Formula & Space group & Method & Result \\
\hline
BaLa2MnS5 & I4/mcm, tetragonal & r²SCAN & elastic constant (C11) 98.8 GPa; elastic constant (C12) 42.8 GPa; elastic constant (C13) 36.9 GPa; elastic constant (C33) 102 GPa; elastic constant (C44) 30.8 GPa; elastic constant (C66) 36.6 GPa \\
Hf2NbTe2 & I4/mmm, tetragonal & r2SCAN+rVV10 & elastic constant (C11) 177 GPa; elastic constant (C12) 85.1 GPa; elastic constant (C13) 15.6 GPa; elastic constant (C33) 56.5 GPa; elastic constant (C44) 21.6 GPa; elastic constant (C66) 82.8 GPa \\
AgCNH2S2 & I-42d, tetragonal & r²SCAN & elastic constant (C11) 59.4 GPa; elastic constant (C12) 27.0 GPa; elastic constant (C13) 27.9 GPa; elastic constant (C33) 35.6 GPa; elastic constant (C44) 17.9 GPa; elastic constant (C66) 23.5 GPa \\
ThSe2 & Pnma, orthorhombic & r2SCAN+rVV10 & elastic constant (C44) 22.0 GPa; elastic constant (C55) 34.0 GPa; elastic constant (C66) 47.9 GPa \\
Sc3RhAl3Sn2 & P-62m, hexagonal & r²SCAN & elastic constant (C11) 162 GPa; elastic constant (C12) 52.9 GPa; elastic constant (C13) 59.6 GPa; elastic constant (C33) 182 GPa; elastic constant (C44) 80.2 GPa \\
ScMg2Au & Cmcm & r²SCAN & elastic constant (C44) 30.8 GPa; elastic constant (C55) 58.6 GPa; elastic constant (C66) 41.8 GPa \\
BaGeS3 & P21/c, monoclinic & r2SCAN+rVV10 & elastic constant (C46) -1.2 GPa \\
Eu2P3O10 & Cm, monoclinic & r²SCAN & elastic constant (C46) -7.5 GPa \\